Formula	Space group	System	Functional	Remark	Result	experiment
Zn2SiO4(100) surface	I-42m, tetragonal	11.8 Å thin film	MACE-MPA-0 (machine-learned potential)	-	E_surf 0.80 J m⁻²	-
La2BiO5	C2, monoclinic	substitutional N on the O site (N_O) (site 2 of 5), 1-in-20 replacement	r2SCAN+D4	-	M_tot per cell 1 μB; maximum local spin moment 0.768 μB	-
Ga2Al3	R-3m, rhombohedral	neutral native Al interstitial (Al_i), supercell of 65 atoms	DFT (PBEsol)	-	average DOS within approximately ±0.4 eV of the Fermi level 0.367 states/eV per atom	-
Y3LuCu4C4	I-42m, tetragonal	-	r2SCAN meta-GGA	-	average DOS within approximately ±0.4 eV of the Fermi level 0.299 states/eV per atom; mixing energy relative to YCuC and LuCuC in the P42/mmc structure 1.410 meV/atom	-
LaYAl2(110) surface	P4/mmm, tetragonal	15.5 Å thin film	HSE06 hybrid DFT	-	computed VBM–CBM gap 0.00 eV	-
Ag5Cu(110) surface	P4/mmm, tetragonal	8.1 Å thin film	SOGGA	doubtful: it includes the strain energy of another functional's geometry	E_surf 1.27 J m⁻²	-
Cu8AgPd5In6Sn4	Pm, monoclinic	-	HSE06 hybrid DFT	doubtful: it includes the strain energy of another functional's geometry	formation energy -0.09 eV atom⁻¹	-
TiRh2Sn	I4/mmm, tetragonal	-	DFT (PBEsol)	-	Debye temperature from elastic constants 377.8 K	-
Y6AsSe5	C2/m	N substituting for Se (site 2 of 3), 1 in 15	r2SCAN+rVV10+SOC	-	average DOS within approximately ±0.4 eV of the Fermi level 0.397 states/eV per atom	-
FeCo3Ni12	Amm2, orthorhombic	-	HISS	doubtful: it includes the strain energy of another functional's geometry	mixing energy relative to CoNi3 and FeNi3 in the I4/mmm structure 1.430 meV/atom	-
Pt3Ag5	R-3m, rhombohedral	-	r2SCAN meta-GGA	-	average DOS within approximately ±0.4 eV of the Fermi level 0.377 states/eV per atom	-
Cu2ZnSnSe4	I-42m, tetragonal	substitutional W on the Sn site (W_Sn), 1-in-4 replacement	r2SCAN0	-	computed max. energy gap near EF 1.362 eV; computed gap between the highest occupied and lowest unoccupied levels 1.362 eV; M_tot per cell 2 μB; maximum local spin moment 1.366 μB	undoped Cu2ZnSnSe4 (kesterite): band gap = 1.0 eV (direct)
Li4Mg4Bi3As	P-43m, cubic	-	PET-OMAD-S (machine-learned potential)	-	formation energy -0.50 eV atom⁻¹	-
K2TlBr3	Immm	-	TASK	-	computed lowest direct band-gap energy E_dir 5.629 eV	-
ZrTiZn4	F-43m, cubic	substitutional Li on the Zn site (Li_Zn), 1-in-16 replacement	r2SCAN meta-GGA	-	cell length a 7.223 Å; mean dopant–neighbour distance over the 6 closest atoms 2.522 Å; ΔV_atom/V_atom 0.095 %	-
In6AlSb7	Imm2, orthorhombic	neutral native Al interstitial (Al_i), relative to the pure elements, supercell of 28 atoms	PET-OMat-S (machine-learned potential)	-	formation energy 1.47 eV	-